DFT results

formula; space group; case; method; remark; result
InGa₅AlSb₇; Cm; selenium incorporated on the antimony sublattice (Se_Sb) (site 4 of 7), substituted fraction x = 1/21; DFT (r2SCAN); -; computed gap between filled and empty levels 0.000 eV
CuGaOS; P2₁/c; -; DFT (r2SCAN); -; computed smallest direct gap 0.431 eV
YMnCo₄; F4̄3m; rhenium incorporated on the manganese sublattice (Re_Mn), substituted fraction x = 1/4; DFT (r2SCAN); -; "density of states within about 0.4 eV of the Fermi level 0.855 states/eV per atom; spin polarisation near the Fermi level -56.49 %; largest spin moment on one atom 3.979 μB"
CaZnPb; -; (10-10) film, about 12 Å thick, with Hg for the outermost Zn; DFT (PBEsol); -; "mean distance to the nearest neighbour 2.951 Å; height between the outermost atoms 11.37 Å; distance from a replaced site to the nearest atom of the rest of the film 3.081 Å"
Nb4SnC2S; P-6m2; (11-20) surface, 8.1 Å film; r²SCAN+SOC; -; density of states within about 0.2 eV of the Fermi level 0.610 states/eV per atom
Rb₂SeF₄Br₂; I4/mmm; barium incorporated on the rubidium sublattice (Ba_Rb), substituted fraction x = 1/8; SevenNet-0+D3(BJ) (machine-learned potential); -; substitution energy -3.5 eV
In2Al3Sb5; I-4m2; -; MGGAC; doubtful; electron effective mass 0.30 electron masses
Bi2SSe2; R3m; sheet, 1 layer; MACE-MPA-0+D3(BJ) (machine-learned potential); -; cleavage energy 0.3 J/m²
Pt5Al; Cmmm; Ni substituting for Pt (site 1 of 3), 1 in 30; r²SCAN+rVV10; -; "density of states within about 0.4 eV of the Fermi level 0.654 states/eV per atom; spin polarisation near the Fermi level -4.73 %; net spin moment of the cell 2.075 μB; largest spin moment on one atom 0.947 μB"
ordered Cd₀.₁₂₅Hg₀.₅Zn₀.₃₇₅Te; Cm; gallium incorporated on the mercury sublattice (Ga_Hg) (site 1 of 4), substituted fraction x = 1/12; SevenNet-0 (machine-learned potential); -; substitution energy -0.4 eV
ordered Cd₀.₈Hg₀.₂S₀.₆Te₀.₄; Cm; neutral mercury antisite on the tellurium site (Hg_Te) (next to 3 Cd and 1 Hg), 30 atoms per supercell, pure elements as reference; r²SCAN+SOC; doubtful: it includes the strain energy of another functional's geometry; formation energy 2.0 eV
Lu₈CNO₆; Fm3̄m; -; MACE-MPA-0 (machine-learned potential); -; formation energy -2.6 eV per atom
ScZrFeSiGe; Cm; -; r²SCAN+rVV10; -; formation energy -0.7 eV per atom
Ti₅Hf₂C₂N₅; C2/m; neutral hafnium vacancy (V_Hf), 42 atoms per supercell, pure elements as reference; TM; doubtful: it includes the strain energy of another functional's geometry; formation energy 4.8 eV
TaNi₉Sb₂; P4/mmm; neutral nickel vacancy (V_Ni) (site 3 of 4), 48 atoms per supercell, pure elements as reference; DFT (PBEsol); -; formation energy 0.5 eV
Sn₃S₄Se₂; P3m1; -; HSE06+D3(BJ); -; formation energy -0.6 eV per atom